DFT results

Ge2 In1 Li1 O6 (C2/c, no. 15) was studied in G0W0@r2SCAN, where its calculated lowest direct QP bandgap (G0W0, before subtracting the exciton binding energy) equals 5.51 eV.

Within G0W0@r2SCAN, SrCaTi2Ge2O10 (P21) is found to have a calculated lowest direct QP bandgap (G0W0, before subtracting the exciton binding energy) of 5.14 eV.